DFT results

According to DFT-r2SCAN, Fe on the La site in hexagonal La2O3 (total magnetic moment 6 μB for q = +1 and 5 μB for q = 0) (remark: the spin is unsure; from an extrapolated curve; such values missed their lab check) has a reorganisation energy λ for q = +1, starting at the q = 0 equilibrium geometry of 0.71 eV and a HR factor, q = +1, starting at the q = 0 geometry of 28.
At the DFT-HSE06 level, the Li-Mg pair (Li_{Ga}–Mg_{Ga}) in wurtzite GaN (space group P6_3mc, No. 186) (total magnetic moment 2 μB for q = +1 and 1 μB for q = 0) (remark: the same atoms are lower as another defect; from an extrapolated curve; such values missed their lab check) shows a reorganisation energy λ for q = +1, starting at the q = 0 equilibrium geometry of 0.90 eV and a HR factor, q = +1, starting at the q = 0 geometry of 22.
At the DFT-r2SCAN level, the P-vacancy pair (P_{Si}–Vac_{C}) in 4H-SiC (hk pair with h on the Si sublattice and k on the C sublattice, net magnetic moment 1 μB when the charge is 0 and 0 μB when it is -1) (remark: such values missed their lab check) shows a reorganisation energy λ for q = 0, starting at the q = -1 equilibrium geometry of 0.51 eV, a HR factor, q = 0, starting at the q = -1 geometry of 16, an effective mode energy in charge state 0, one-dimensional 0/-1 configuration coordinate of 27 meV, a reorganisation energy λ for q = -1, starting at the q = 0 equilibrium geometry of 0.53 eV, a HR factor, q = -1, starting at the q = 0 geometry of 13 and an effective mode energy in charge state -1, one-dimensional 0/-1 configuration coordinate of 37 meV.
According to HISS, the Ca-vacancy pair (Ca_{Hf}–Vac_{O}) in monoclinic HfO2 (space group P2_1/c, No. 14) (oxygen site having 3 hafnium neighbours, mean distance 2.08 Å, excess of spin-up over spin-down worth 1 μB at charge -1 and 0 μB at charge -2, charge -2 relaxed to a metastable form) (remark: such values missed their lab check) has a reorganisation energy λ for q = -1, starting at the q = -2 equilibrium geometry of 1.02 eV, a HR factor, q = -1, starting at the q = -2 geometry of 29, an effective mode energy in charge state -1, one-dimensional -1/-2 configuration coordinate of 29 meV, a reorganisation energy λ for q = -2, starting at the q = -1 equilibrium geometry of 0.95 eV, a HR factor, q = -2, starting at the q = -1 geometry of 27 and an effective mode energy in charge state -2, one-dimensional -1/-2 configuration coordinate of 28 meV.
According to HISS, Re on the In site in cubic In2O3 (In site with O coordination number 6 and average bond distance 2.19 Å, supercell moment 1 μB for charge +3, 2 μB for charge +2) (remark: such values missed their lab check) has a reorganisation energy λ for q = +3, starting at the q = +2 equilibrium geometry of 1.11 eV, a HR factor, q = +3, starting at the q = +2 geometry of 25, an effective mode energy in charge state +3, one-dimensional +3/+2 configuration coordinate of 40 meV, a reorganisation energy λ for q = +2, starting at the q = +3 equilibrium geometry of 1.16 eV, a HR factor, q = +2, starting at the q = +3 geometry of 28 and an effective mode energy in charge state +2, one-dimensional +3/+2 configuration coordinate of 38 meV.
At the DFT-r2SCAN level, N on S's site in zinc-blende ZnS (space group F-43m) (net spin 0 μB at charge +1 and 1 μB at charge 0) (remark: it has rearranged away from the named sites; one charge would lose its carrier to a band; such values missed their lab check) shows a reorganisation energy λ for q = 0, starting at the q = +1 equilibrium geometry of 3.24 eV.
At the HISS level, F on O's site in ZrSiO4 (space group I41/amd) (net spin 0 μB at charge +1 and 1 μB at charge 0) (remark: one charge is never the lowest (negative U); such values missed their lab check) shows a reorganisation energy λ for q = +1, starting at the q = 0 equilibrium geometry of 1.11 eV, a HR factor, q = +1, starting at the q = 0 geometry of 20, an effective mode energy in charge state +1, one-dimensional +1/0 configuration coordinate of 48 meV, a reorganisation energy λ for q = 0, starting at the q = +1 equilibrium geometry of 1.05 eV, a HR factor, q = 0, starting at the q = +1 geometry of 19 and an effective mode energy in charge state 0, one-dimensional +1/0 configuration coordinate of 47 meV.
At the DFT-r2SCAN level, P on Si's site next to P on Si's site in α-quartz SiO2 (space group P3221) (net spin 1 μB at charge -1 and 0 μB at charge -2, in a metastable form at charge -1) (remark: one charge is never the lowest (negative U); such values missed their lab check) shows a reorganisation energy λ for q = -1, starting at the q = -2 equilibrium geometry of 1.65 eV and a reorganisation energy λ for q = -2, starting at the q = -1 equilibrium geometry of 1.77 eV.
According to DFT-r2SCAN, Mo on the Zn site in wurtzite ZnO (space group P6_3mc, No. 186) (total magnetic moment 1 μB for q = +3 and 2 μB for q = +2) (remark: such values missed their lab check) has a reorganisation energy λ for q = +3, starting at the q = +2 equilibrium geometry of 0.85 eV, a HR factor, q = +3, starting at the q = +2 geometry of 25, an effective mode energy in charge state +3, one-dimensional +3/+2 configuration coordinate of 29 meV and an effective mode energy in charge state +2, one-dimensional +3/+2 configuration coordinate of 30 meV.
According to DFT-HSE06, an interstitial Mo atom in alpha-Al2O3 (total magnetic moment 1 μB for q = -1 and 0 μB for q = -2) (remark: one charge is never the lowest (negative U); such values missed their lab check) has a reorganisation energy λ for q = -1, starting at the q = -2 equilibrium geometry of 1.08 eV, a HR factor, q = -1, starting at the q = -2 geometry of 15, an effective mode energy in charge state -1, one-dimensional -1/-2 configuration coordinate of 62 meV, a reorganisation energy λ for q = -2, starting at the q = -1 equilibrium geometry of 1.07 eV, a HR factor, q = -2, starting at the q = -1 geometry of 15 and an effective mode energy in charge state -2, one-dimensional -1/-2 configuration coordinate of 61 meV.
At the DFT-HSE06 level, an O vacancy defect in tetragonal GeO2 (total magnetic moment 1 μB for q = +1 and 0 μB for q = 0) (remark: one charge is never the lowest (negative U); such values missed their lab check) shows a reorganisation energy λ for q = +1, starting at the q = 0 equilibrium geometry of 1.42 eV, a HR factor, q = +1, starting at the q = 0 geometry of 36, an effective mode energy in charge state +1, one-dimensional +1/0 configuration coordinate of 34 meV, a reorganisation energy λ for q = 0, starting at the q = +1 equilibrium geometry of 1.18 eV, a HR factor, q = 0, starting at the q = +1 geometry of 27 and an effective mode energy in charge state 0, one-dimensional +1/0 configuration coordinate of 36 meV.
At the DFT-r2SCAN level, a Se-vacancy complex (Se_{Si}–Vac_{Si}) in diamond cubic Si (space group Fd-3m, No. 227) (total magnetic moment 1 μB for q = +1 and 2 μB for q = 0) (remark: the spin is unsure; from an extrapolated curve; such values missed their lab check) shows a reorganisation energy λ for q = +1, starting at the q = 0 equilibrium geometry of 0.17 eV and a HR factor, q = +1, starting at the q = 0 geometry of 13.
At the DD-RSH-CAM level, K on a lattice site in diamond-cubic Ge (remark: an unsure finite-size correction; a charge may not be stable; not converged with the cell's size; unreliable, as a larger cell changes the relaxation energy greatly; this method missed its lab check on levels) shows a relaxation energy E_rel (hole capture, initial charge -2) of 0.18 eV.
According to HISS, an interstitial C atom in baddeleyite (ZrO2) (total magnetic moment 1 μB for q = +1 and 0 μB for q = 0) (remark: one charge is never the lowest (negative U); such values missed their lab check) has a reorganisation energy λ for q = +1, starting at the q = 0 equilibrium geometry of 1.49 eV, a HR factor, q = +1, starting at the q = 0 geometry of 30, an effective mode energy in charge state +1, one-dimensional +1/0 configuration coordinate of 45 meV, a reorganisation energy λ for q = 0, starting at the q = +1 equilibrium geometry of 1.51 eV, a HR factor, q = 0, starting at the q = +1 geometry of 25 and an effective mode energy in charge state 0, one-dimensional +1/0 configuration coordinate of 57 meV.
At the HISS level, the Y-H pair (Y_{Zr}–H_{i}) in ordered Hf0.5Zr0.5O2 (space group Pc, No. 7) (total magnetic moment 0 μB for q = 0 and 1 μB for q = -1) (remark: one charge is never the lowest (negative U); such values missed their lab check) shows a reorganisation energy λ for q = 0, starting at the q = -1 equilibrium geometry of 1.21 eV, a HR factor, q = 0, starting at the q = -1 geometry of 21, an effective mode energy in charge state 0, one-dimensional 0/-1 configuration coordinate of 52 meV and an effective mode energy in charge state -1, one-dimensional 0/-1 configuration coordinate of 48 meV.
According to DFT-HSE06, Sn on the Mg site in periclase (MgO) (total magnetic moment 0 μB for q = +2 and 1 μB for q = +1) (remark: one charge is never the lowest (negative U); from an extrapolated curve; such values missed their lab check) has a reorganisation energy λ for q = +1, starting at the q = +2 equilibrium geometry of 1.50 eV and a HR factor, q = +1, starting at the q = +2 geometry of 19.
At the DFT-HSE06 level, Al on Si's site next to interstitial H in β-Si3N4 (space group P63/m) (net spin 0 μB at charge 0 and 1 μB at charge -1, in a metastable form at charge -1) (remark: one charge is never the lowest (negative U); from an extrapolated curve; such values missed their lab check) shows a reorganisation energy λ for q = -1, starting at the q = 0 equilibrium geometry of 1.22 eV and a HR factor, q = -1, starting at the q = 0 geometry of 22.
At the HISS level, P on N's site in wurtzite AlN (space group P63mc) (net spin 1 μB at charge +3 and 0 μB at charge +2) (remark: the same atoms are lower as another defect; such values missed their lab check) shows a reorganisation energy λ for q = +3, starting at the q = +2 equilibrium geometry of 0.89 eV, a HR factor, q = +3, starting at the q = +2 geometry of 15, an effective mode energy in charge state +3, one-dimensional +3/+2 configuration coordinate of 54 meV, a reorganisation energy λ for q = +2, starting at the q = +3 equilibrium geometry of 0.98 eV, a HR factor, q = +2, starting at the q = +3 geometry of 15 and an effective mode energy in charge state +2, one-dimensional +3/+2 configuration coordinate of 58 meV.
At the HISS level, Ru on the Sn site in rutile SnO2 (total magnetic moment 3 μB for q = +1 and 2 μB for q = 0) (remark: such values missed their lab check) shows a reorganisation energy λ for q = +1, starting at the q = 0 equilibrium geometry of 0.76 eV, a HR factor, q = +1, starting at the q = 0 geometry of 14, an effective mode energy in charge state +1, one-dimensional +1/0 configuration coordinate of 44 meV, a reorganisation energy λ for q = 0, starting at the q = +1 equilibrium geometry of 0.78 eV, a HR factor, q = 0, starting at the q = +1 geometry of 15 and an effective mode energy in charge state 0, one-dimensional +1/0 configuration coordinate of 44 meV.
According to DFT-HSE06, a N vacancy defect in hexagonal BN (total magnetic moment 0 μB for q = +1 and 1 μB for q = 0) (remark: such values missed their lab check) has a reorganisation energy λ for q = +1, starting at the q = 0 equilibrium geometry of 0.89 eV, a HR factor, q = +1, starting at the q = 0 geometry of 17, an effective mode energy in charge state +1, one-dimensional +1/0 configuration coordinate of 47 meV, a reorganisation energy λ for q = 0, starting at the q = +1 equilibrium geometry of 0.56 eV, a HR factor, q = 0, starting at the q = +1 geometry of 11 and an effective mode energy in charge state 0, one-dimensional +1/0 configuration coordinate of 42 meV.
At the DD-r²SCAN level, Tc on Ti's site in tetragonal SrTiO3 (space group I4/mcm) (net spin 3 μB at charge 0 and 2 μB at charge -1) (remark: depends on the cell's size; may include a distortion of the host itself; such values missed their lab check) shows a reorganisation energy λ for q = 0, starting at the q = -1 equilibrium geometry of 0.65 eV, a HR factor, q = 0, starting at the q = -1 geometry of 16, an effective mode energy in charge state 0, one-dimensional 0/-1 configuration coordinate of 27 meV, an effective mode energy in charge state -1, one-dimensional 0/-1 configuration coordinate of 23 meV and a 0 K emission peak width (FWHM) for capture of a VBM hole by the -1 charge state of 0.46 eV.
According to DD-r²SCAN, Sb on Si's site next to a vacancy of Si in zinc-blende SiGe (space group F-43m) (an ordered alloy, net spin 2 μB at charge -1 and 1 μB at charge -2) (remark: the same atoms are lower as another defect; the spin is unsure; it has rearranged away from the named sites; such values missed their lab check) has a reorganisation energy λ for q = -2, starting at the q = -1 equilibrium geometry of 0.54 eV.
At the DFT-r2SCAN level, Li on Be's site in wurtzite BeO (space group P63mc) (net spin 2 μB at charge +1 and 1 μB at charge 0) (remark: one charge would lose its carrier to a band; depends on the cell's size; from an extrapolated curve; such values missed their lab check) shows a reorganisation energy λ for q = +1, starting at the q = 0 equilibrium geometry of 0.40 eV and a HR factor, q = +1, starting at the q = 0 geometry of 3.4.
According to DFT-HSE06, Sn on Ga's site next to a vacancy of Zn in InGaZnO4 (space group P2/m) (with its cations ordered, net spin 1 μB at charge +2 and 0 μB at charge +1) (remark: one charge is never the lowest (negative U); such values missed their lab check) has a reorganisation energy λ for q = +2, starting at the q = +1 equilibrium geometry of 1.30 eV, a HR factor, q = +2, starting at the q = +1 geometry of 36, an effective mode energy in charge state +2, one-dimensional +2/+1 configuration coordinate of 32 meV, a reorganisation energy λ for q = +1, starting at the q = +2 equilibrium geometry of 1.57 eV, a HR factor, q = +1, starting at the q = +2 geometry of 42 and an effective mode energy in charge state +1, one-dimensional +2/+1 configuration coordinate of 34 meV.
At the HISS level, F on the O site in cubic Sc2O3 (total magnetic moment 0 μB for q = +1 and 1 μB for q = 0) (remark: from an extrapolated curve; such values missed their lab check) shows a reorganisation energy λ for q = 0, starting at the q = +1 equilibrium geometry of 1.20 eV and a HR factor, q = 0, starting at the q = +1 geometry of 25.
According to DFT-r2SCAN, an interstitial C atom in zinc-blende GaAs (space group F-43m, No. 216) (total magnetic moment 2 μB for q = 0 and 1 μB for q = -1) (remark: the spin is unsure; such values missed their lab check) has a reorganisation energy λ for q = 0, starting at the q = -1 equilibrium geometry of 0.35 eV and a reorganisation energy λ for q = -1, starting at the q = 0 equilibrium geometry of 0.45 eV.
At the DFT-r2SCAN level, Se on the O site in beta-Ga2O3 (O site with Ga coordination number 4 and average bond distance 2.01 Å, supercell moment 0 μB for charge +6, 1 μB for charge +5) (remark: it has rearranged away from the named sites; one charge is never the lowest (negative U); an unsure charge correction; such values missed their lab check) shows a reorganisation energy λ for q = +6, starting at the q = +5 equilibrium geometry of 1.80 eV, a HR factor, q = +6, starting at the q = +5 geometry of 36, an effective mode energy in charge state +6, one-dimensional +6/+5 configuration coordinate of 47 meV and an effective mode energy in charge state +5, one-dimensional +6/+5 configuration coordinate of 31 meV.